DFT results

Formula; System; Functional; Remark; Transition level above valence band of 4H-SiC (0/-2) [eV]; Transition level below conduction band of 4H-SiC (0/-2) [eV]; Transition level above valence band of amorphous SiO2 (0/-2) [eV]; Transition level below conduction band of amorphous SiO2 (0/-2) [eV]
C on Si's site near the interface of SiO2 on the polar faces of 4H-SiC; 2.3 Å into the amorphous SiO2 from interface 2, the C face, (000-1), of 4H-SiC against SiO2, at a site bonded to 4 O; HSE; "one site in one model; includes a wider rearrangement of the stack; involves a charge that breaks a bond of the interface's own; not converged with the cell's size; this method missed its lab check"; 2.72; 0.41; 4.99; 2.49